First-principles data

| compound | symmetry | case | theory | remark | result |
|---|---|---|---|---|---|
| trimethyl(pyrrolidino)silane adsorbed on Co(0001), with a full layer of H in fcc hollows | - | coverage 1.19 per nm², intact | rev-vdW-DF2 | not checked against measurements | adsorption energy (negative if bound) -0.68 eV |
| clean (0001) facet of Ru | - | reaction HfCp(NMe2)3 → C11H22HfN3* + H* (by C-H scission; HfCp(NMe2)3 = (cyclopentadienyl)tris(dimethylamido)hafnium) at a full inhibitor layer of 1,2,4-triazole (bound by triazole → C2H3N3*; 3.8 per nm²), 1.57 nm² cell, gas at 10 Pa | transition-state theory on rev-vdW-DF2//r2SCAN+rVV10 | not checked against measurements; with estimated vibrations | Arrhenius activation energy of the reaction from the adsorbed state (250 °C) 0.99 eV; log10 of the rate constant of the reaction from the adsorbed state in s⁻¹ (250 °C) -1.1; log10 of the reverse rate constant in s⁻¹ (250 °C) 11.4; log10 of the reaction probability per collision (250 °C) -14.0 |
| TiHBr3* + H* → TiBr3* + H2* over the Al-terminated γ-TiAl (110) surface | - | - | RPBE//rev-vdW-DF2 | the saddle is only one stage's, and another may be higher; a lower path, on which other bonds change too, may exist; DFT didn't follow the whole path | activation barrier from the separately adsorbed reactants 1.38 eV |
| SiBr4 adsorbed on hydroxylated monoclinic ZrO2(-111), with 4.5 bridging OH per nm² | - | coverage 0.75 per nm², intact | HSE06-D3//r2SCAN+rVV10 | not checked against measurements; partly dissociated, with a bond stretched by over 18%; a bond of the surface opens | adsorption energy (negative if bound) -2.82 eV |
| H2S adsorbed on Si(100)-(2×1), with one Cl on each dimer atom | - | coverage 0.85 per nm², intact | RPA+rSE@PBEsol//r2SCAN+rVV10 | not checked against measurements | adsorption energy (negative if bound) -0.17 eV |
| aqueous conversion of [Ni(C2H6NO)(H2O)4]⁺ (octahedral, triplet, ligand bound by 1 alcohol O and 1 amine N) to [Ni(C2H7NO)(OH)(H2O)3]⁺ (octahedral, triplet, ligand bound by 1 alcohol OH and 1 amine N, protonated at coordinated alcohol O) | - | balanced by liquid water; ligand, in any protonation state: ethanolamine | LC-ωPBE-D3(BJ)/SMD//B3LYP-D4 with no outer waters | not checked against measurements | standard Gibbs energy change at 25 °C 5.7 kJ/mol |
| a-SiO2 functionalized with OH at 4.1 groups/nm² | - | C atom (in C3H7AlO; bonded to 3 H and C; one of 2 alike) of the adsorbed product of the step O-H* + O-AlMe(OiPr)* → (O)2Al(OiPr)* + CH4 (earlier: AlMe2(OiPr) monomer binds at O-H and loses Me as CH4), coverage 0.69 per nm² | PBEsol ΔSCF on r2SCAN+rVV10 geometries | not checked against measurements; one small patch, and a learned potential made the glass; the surface is metastable, as it has a lower form; the product may have lower forms | core-level C 1s binding-energy shift (relative to C bonded to 3 H and C in gaseous AlMe2(OiPr)) 0.39 eV |
| CoSi2(111) (bare, Si-Co-Si termination) | - | surface Si atom (bonded to 2 Co and Si, and to O of the adsorbate; 0.2 Å above the adsorbate-free surface's top heavy atom; one of 2 alike) beside reacted O2 (split into 2 × O (on Si)), coverage 0.91 per nm² | PBEsol ΔSCF on r2SCAN+rVV10 geometries | its lab check passed, but had no case like this; other products may be lower | core-level Si 2p3/2 binding energy (from the Fermi level, calibrated to one measured line) 99.45 eV; core-level Si 2p3/2 binding-energy shift (relative to the substrate's own line) -0.13 eV |
| an isolated pair of neutral Fe and Tl atoms | - | lowest electronic state found, spin-unrestricted | scalar-relativistic r2SCAN | - | expectation value of S² (0.8 Å apart) 0.78; expectation value of S² (0.9 Å apart) 1.10; expectation value of S² (1 Å apart) 8.76; expectation value of S² (1.1 Å apart) 8.76; expectation value of S² (1.2 Å apart) 8.76; expectation value of S² (1.3 Å apart) 1.81 |
| nitrided SiO2 on (110) silicon | - | O atom (bonded to 2 Si at 1.61 to 1.68 Å with an angle of 148°; 3.4 Å from the defect's centre; 0.5 Å into the amorphous SiO2 from the interface) at a Si dangling bond (backed by three Si, a centre of the Pb family) (charge -1; 0.6 Å into the Si from the interface) in a stack | PBEsol ΔSCF on HSE06 geometries | atoms' shifts narrowly missed their lab check; one small model of the interface | core-level O 1s binding-energy shift (relative to the mean line inside the amorphous SiO2 without the defect) -1.19 eV; initial-state part of the O 1s shift (relative to the mean line inside the amorphous SiO2 without the defect) -0.21 eV; final-state (screening) part of the O 1s shift (relative to the mean line inside the amorphous SiO2 without the defect) -0.98 eV |
| thermal ALD of Ni2Si on Ni-terminated δ-Ni2Si(100) (b < a < c setting) using Ni(CH2CHCH2)2 followed by SiH2I2 | - | doses: 10 Pa for 2 s then 100 Pa for 10 s, with 5 s purges | a mean-field microkinetic model on optB88-vdW//rev-vdW-DF2 (worse than guessing on published processes) | this model missed its lab check; growth from the precursor alone may be false; the precursor already loosens a ligand as it lands; the model has no sink for the precursor's carbon, so any that stays limits growth; some by-products' volatility is assumed; saturation is unsure, as dense layers rebuild the surface; unlimited, CVD-like growth from an endless supply of gas, off the film's composition, with solid C favoured | net Ni growth per cycle (400 °C) 170000 atoms/nm²; net Si growth per cycle (400 °C) 340000 atoms/nm² |
| rhombohedral YOF | No. 166 | N_i | r2SCAN meta-GGA | the spin is unsure; a lower state may be missing; the guest may have taken a host atom's site | unpaired electrons (charge -3) 0.0 |
| F/NiSi2(111), Si-terminated, CaF2-type substrate, one adsorbed F atom per cell | - | cut with its top layer 0.78 Å above the next (Ni) layer, 151 Å² surface cell | LAK + Boltzmann transport | the same calculation in r2SCAN missed its lab check on pure metals | diffuseness 1 - p of electron scattering (share of drift momentum lost, 0 if specular) 0.544; added resistivity times thickness per surface of a thick film 17.04 μΩ cm nm; diffuse-scattering cross-section per defect 5.1 Å²; rise in resistivity times thickness over the clean surface's, scaled to one defect per nm² 1.59 μΩ cm nm |
| aqueous conversion of [TiO(C4H2O4)(H2O)3] (octahedral, singlet, ligand bound by 2 carboxyl O) to [TiO(C4H3O4)(OH)(H2O)3] (octahedral, singlet, ligand bound by 1 carboxyl O, protonated at carboxyl O) | - | balanced by liquid water; ligand, in any protonation state: maleate | ωB97M-V/SMD//B3LYP-D4 with 12 explicit outer waters and a learned potential's vibrations | not checked against measurements; unsure by about 10 kJ/mol | standard Gibbs energy change at 25 °C 7.0 kJ/mol |
| solid Cu2(C11H23N2O)2 (C11H23N2O has SMILES CC(C)N=C([N-]C(C)C)OC(C)(C)C) | - | molecular crystal, space group Pbca, 4 formula units per primitive cell | rev-vdW-DF2 | this method missed its lab check on differences between like compounds; melting and decomposition are ignored; this method overstates metal-organics' vapor pressures, on average over tenfold; this functional's sublimation energies depend on the pseudopotentials | log10 of the vapor pressure in Pa (25 °C) -7.2; log10 of the vapor pressure in Pa (125 °C) -0.3; log10 of the vapor pressure in Pa (175 °C) 2.0; log10 of the vapor pressure in Pa (225 °C) 3.8; sublimation temperature at a vapor pressure of 1 Torr 451 K |
| In-Ga-O in the amorphous phase (In:Ga at. ratio 2:1) | - | O atom (bonded to 4 In; 3.23 Å from the defect) at interstitial H (charge -1; as H on metal; nearest metals In at 1.9 Å, In at 1.9 Å, Ga at 2.5 Å, Ga at 2.6 Å and In at 3.2 Å) | HSE06 on r2SCAN geometries | such values missed their lab check; a learned potential made the glass; usually not the lowest form at this charge; includes a lasting rearrangement of the glass | quadrupole coupling C_Q of ¹⁷O 2.38 MHz |
| Si36O75H6 model of amorphous SiO2 with a 1:6 OH-to-Si ratio | - | reaction Si-O + H2O → Si-OH + H-O of one molecule with one Si-O bond, mean over 3 typical bonds | rev-vdW-DF2 on r2SCAN+rVV10 geometries | barely checked against measurements; the glass is a bond-switching model; probably about 0.2 eV too low, to judge by coupled cluster on molecules | transition-state energy (relative to the free gas and the empty glass) 1.13 eV; activation barrier (from the molecule's lowest state beside the bond) 1.55 eV |
| SrTiO3 | Pm-3m | cubic perovskite structure, in tension along [100], other stresses relaxed | r2SCAN meta-GGA | in r2SCAN the structure is unstable, or nearly so, even before it's strained | true tensile stress (at 30% tensile strain) 24.0 GPa |
| one Mo atom filling a single Al vacancy 4.1 Å beneath the Al/Co-terminated (110) facet of CoAl | - | - | rev-vdW-DF2 | this method missed its lab check on pure metals | substitution energy (Mo taken from solid Mo, Al returned to solid Al) 1.68 eV |
| bilayer of α-In2Se3-type Ga2S3 (fourfold side down) in AbBcA AcCbA stacking | - | sites lettered from the bottom, anions in capitals | optB86b-vdW | not checked against measurements | electrostatic potential step (vacuum above minus below) -2812.1 mV |
| N + V system (two neutral atoms in free space) | - | lowest electronic state found, classical scattering by the repulsive part of the potential, by centre-of-mass energy | scalar-relativistic MP2 | not checked against measurements | momentum-transfer cross section (at 100 eV) 1.89 Å²; momentum-transfer cross section (at 300 eV) 1.14 Å²; momentum-transfer cross section (at 1000 eV) 0.530 Å²; momentum-transfer cross section (at 3000 eV) 0.215 Å² |
| InGaZnO4 | P2/m | Li on Zn's site, Ga and Zn ordered in rows, charge 0, spin 1/2, about C1 symmetry, nucleus: Ga with 5 O at 1.87 to 2.12 Å, 1.91 Å from the atom with the most spin | HSE06 hybrid DFT | the isotropic part lacks core polarization | principal ⁶⁹Ga hyperfine value (smallest in size) -80.7 MHz; principal ⁶⁹Ga hyperfine value (middle in size) -82.2 MHz; principal ⁶⁹Ga hyperfine value (largest in size) -84.8 MHz |
| hydroxylated α-Al2O3(0001), with 15.3 bridging OH per nm² | - | C atom (in C13H17HfO; bonded to H, 2 C and Hf; C-C 1.41 to 1.42 Å, C-Hf 2.55 Å; one of 4 alike) of the adsorbed product of the step O-H* + Hf(MeCp)2Me(OMe) → O-Hf(MeCp)2(OMe)* + CH4, coverage 0.73 per nm² | PBEsol ΔSCF on r2SCAN+rVV10 geometries | not checked against measurements; the product may have lower forms | core-level C 1s binding-energy shift (relative to C bonded to H, 2 C and Hf in gaseous Hf(MeCp)2Me(OMe), 1.42, 1.42 and 2.50 Å from its heavy neighbours) -1.64 eV |
| the reaction TiCl4* → TiCl3* + Cl* on Si-terminated C54-TiSi2(111) | - | - | harmonic transition-state theory on rev-vdW-DF2 | this method missed its lab check on barriers | log10 of the forward rate constant in s⁻¹ (200 °C) 10.0; log10 of the forward rate constant in s⁻¹ (300 °C) 10.5; log10 of the forward rate constant in s⁻¹ (400 °C) 10.8; log10 of the backward rate constant in s⁻¹ (300 °C, per site at unit coverages) 9.2; log10 of the reaction probability per collision from the gas (300 °C) -0.1 |